MgHf2O5 [Cmcm, orthorhombic], (010) biaxial strain, ε = +0.5%
functional: SevenNet-0 (machine-learned potential)
energy relative to the unstrained cell: 0.508 meV/atom
mean in-plane stress, positive in tension: 1.200 GPa

CuBiSCl2 [Cmcm, orthorhombic], uniaxially strained by +2% along [100]
functional: PET-OMat-S+D3(BJ) (machine-learned potential)
energy relative to the unstrained cell: 1.098 meV/atom
uniaxial stress, positive in tension: 0.845 GPa

ordered SrHf0.5Ti0.5O3 [P4/mmm, tetragonal], uniaxially strained by +2% along [100], zero transverse strain
functional: SevenNet-0 (machine-learned potential)
energy relative to the unstrained cell: 4.673 meV/atom
uniaxial stress, positive in tension: 5.576 GPa

K2AgF4 [I4/mmm], +1.5% biaxial strain in the (110) plane
functional: PET-MAD-S 1.6 (machine-learned potential)
energy relative to the unstrained cell: 1.447 meV/atom
mean in-plane stress, positive in tension: 0.826 GPa